Calculated properties

| Formula | System | Functional | Remark | Result |
|---|---|---|---|---|
| amorphous InGaZnO4 (cooled at 3 K/ps) | O atom (neighbours Ga at 1.82 Å (which has 4 O), Zn at 1.92 Å (4 O), In at 2.10 Å (4 O); 2.59 Å from the defect) at an O vacancy holding one H (charge -1; as H on metal; the missing O was bonded to 2 In, 1 Ga and 1 Zn; nearest metals In at 1.3 Å, In at 2.1 Å, Ga at 2.3 Å, Zn at 2.7 Å and Ga at 3.4 Å) | LAK on r2SCAN geometries | such values missed their lab check; a learned potential made the glass; metals trap two of the electrons, and in HSE06 such forms are almost never as stable as charge +1 | electric quadrupole coupling constant C_Q of the O-17 nucleus 4.44 MHz; quadrupole asymmetry parameter η 0.57 |
| amorphous In-Zn-O with In:Zn = 1:1 | O atom (bonded to 3 In and 1 Zn; to 2 In and 1 Zn without the defect; 3.20 Å from the defect) at interstitial H (charge +1; as a hydroxyl; nearest metals In at 2.5 Å, In at 2.7 Å, In at 2.7 Å, Zn at 2.8 Å and Zn at 2.9 Å) | r2SCAN | such values missed their lab check; a learned potential made the glass; includes a lasting rearrangement of the glass | electric quadrupole coupling constant C_Q of the O-17 nucleus 1.16 MHz; quadrupole asymmetry parameter η 0.14 |
| amorphous indium gallium zinc oxide with an atomic ratio of In:Ga:Zn = 2:2:1 | O atom (bonded to 2 In, 2 Ga and 1 Zn at 1.90 to 2.37 Å), defect-free quenched configuration #3 | r2SCAN with semicore states | such values missed their lab check; a learned potential made the glass | electric quadrupole coupling constant C_Q of the O-17 nucleus -2.39 MHz |
| amorphous indium gallium zinc oxide with an atomic ratio of In:Ga:Zn = 5:1:3 | O atom (bonded to 3 In at 2.04 to 2.09 Å), defect-free quenched configuration #3 | HSE06 on r2SCAN geometries | such values missed their lab check; a learned potential made the glass | electric quadrupole coupling constant C_Q of the O-17 nucleus 4.62 MHz |